Computed values

| Compound | Space group | Case | Method | Result | experimental value |
|---|---|---|---|---|---|
| MnLi2Sn | Fm-3m | - | DFT-PBE | lowest optical-branch frequency at the BZ center (negative for an imaginary mode) 112.9 cm⁻¹ | - |
| CaPbZr2O6 | Amm2 | - | DFT-PBEsol | lowest optical-branch frequency at the BZ center (negative for an imaginary mode) 41.92 cm⁻¹; one-third of the trace of the high-frequency dielectric tensor 5.380; isotropically averaged refractive index n(λ → ∞) 2.320 | - |
| hexagonal La2O3 | P-3m1 | (0001) in-plane biaxial strain of -1.5% | DFT-PBEsol | lowest optical-branch frequency at the BZ center (negative for an imaginary mode) 103.8 cm⁻¹; one-third of the trace of the high-frequency dielectric tensor 4.858; isotropically averaged refractive index n(λ → ∞) 2.204; birefringence n∥ − n⊥ relative to the optic axis -0.032 | unstrained La2O3 (P-3m1): electronic permittivity = 4 (from refractive index squared), refractive index = 2 |
| AgAlTi2O6 | P4/mmm | - | SevenNet-0 (machine-learned potential) | lowest optical-branch frequency at the BZ center (negative for an imaginary mode) -315.2 cm⁻¹ | - |
| Fe5W3 | Im-3m | - | PET-OMat-S (machine-learned potential) | lowest optical-branch frequency at the BZ center (negative for an imaginary mode) 78.74 cm⁻¹ | - |
| InGaSSe | R3m | - | MACE-MPA-0+D3(BJ) (machine-learned potential) | lowest optical-branch frequency at the BZ center (negative for an imaginary mode) 54.55 cm⁻¹ | - |
| perovskite Ti3AlN | - | pressurized to 3 GPa | PET-MAD-S 1.6 (machine-learned potential) | lowest optical-branch frequency at the BZ center (negative for an imaginary mode) 227.4 cm⁻¹ | - |
| BaCa2F6 | P-3m1 | - | PET-MAD-S 1.6 (machine-learned potential) | lowest optical-branch frequency at the BZ center (negative for an imaginary mode) 78.02 cm⁻¹ | - |
| La2RuTiO6 | Fm-3m | - | SevenNet-l3i5 (machine-learned potential) | lowest optical-branch frequency at the BZ center (negative for an imaginary mode) -227.0 cm⁻¹ | - |
| CdZnSSe | P3m1 | pressurized to 4 GPa | DFT-PBEsol | lowest optical-branch frequency at the BZ center (negative for an imaginary mode) 35.27 cm⁻¹ | - |
| ordered Ta0.5Nb0.5Ga3 | P4/mmm | - | PET-OMat-S (machine-learned potential) | lowest optical-branch frequency at the BZ center (negative for an imaginary mode) 83.06 cm⁻¹ | - |
| KLaSTe | R3m | - | DFT-PBE | lowest optical-branch frequency at the BZ center (negative for an imaginary mode) 83.17 cm⁻¹ | - |